DFT results

low quartz (silica) was studied in GGA-PBE, where its Hill shear modulus equals 41.65 GPa, its VRH Young's modulus equals 86.46 GPa, its C11 equals 81.12 GPa, its C12 equals -1.17 GPa and its C13 equals 8.18 GPa. Experiment gives it a shear modulus of 45 GPa (quartz), a Young's modulus of 76 GPa (quartz, single crystal, whisker, tensile along whisker axis), a C11 of 86.8 GPa (quartz, trigonal, single crystal, 298 K), a C12 of 6.99 GPa (quartz, single crystal, constant electric field) and a C13 of 11.91 GPa (quartz, single crystal, constant electric field).

Within LAK, SnPS3 [P21/c] (+1.5% biaxial strain in the (001) plane) (remark: doubtful: it includes the strain energy of another functional's geometry) is found to have an elastic strain energy of -1.771 meV/atom.

Within LAK, YAl2Si2 [P-3m1] (+2.4% uniaxial strain along [1-100], other dimensions held) is found to have a density of states N(E) averaged over approximately E_F ± 0.2 eV of 0.298 states/eV per atom.

Within GGA-PBEsol, HfTiO4 [I-4m2] (+1% biaxial strain in the (001) plane) is found to have an elastic strain energy of 2.138 meV/atom and a ⟨σ_∥⟩ (tension positive) of 2.871 GPa.

HfW3Ge2Si6 [Cm] was studied in GGA-PBEsol, where its average Hf-site bond length (10 nearest neighbors) equals 2.690 Å.

Within PET-MAD-S 1.6 (machine-learned potential), ordered Cd0.5Hg0.5S [Pmn21] is found to have a Hill shear modulus of 14.05 GPa, a VRH Young's modulus of 38.96 GPa, a ν_VRH of 0.387, a longitudinal sound speed in the polycrystalline material of 3.538 km/s, a shear sound speed (polycrystalline) of 1.520 km/s and a Debye temperature derived from elastic moduli of 173.2 K.

Within LAK, a sheet of WMo2S4TeSe (+3% biaxial strain in its plane) (remark: doubtful) is found to have a conduction band minimum below the vacuum level of 3.98 eV.

trigonal Se [P3221] (-1.2% biaxial strain in the (0001) plane) was studied in optB88-vdW, where its lowest zone-center optical phonon frequency (negative if imaginary) equals 119.2 cm-1.

Li2VNbO6 [R3] was studied in WC, where its heat of formation equals -2.47 eV atom⁻¹.

Ca2BiTaO6 [I4/m] (at 2 GPa) was studied in LDA, where its volumetric change equals -1.307 %.

trigonal tellurium ((0001) in-plane biaxial strain of +1%) was studied in PBE+D3(BJ) (remark: doubtful), where its mean nearest-neighbour (NN) spacing equals 2.930 Å, its smallest first-neighbour distance of tellurium equals 2.930 Å and its d_max from Te to its first coordination shell equals 2.930 Å.

Within r²SCAN, Ti3PtSi4 [Pm] (uniaxial [001] strain of -4.5%, laterally clamped) is found to have a calculated electronic band gap of 0.00 eV.